First-principles data

When YSe2 in Immm is calculated with r²SCAN+rVV10, the NN Se–Se separation is 2.39 Å and the shortest Y–Se distance is 2.79 Å.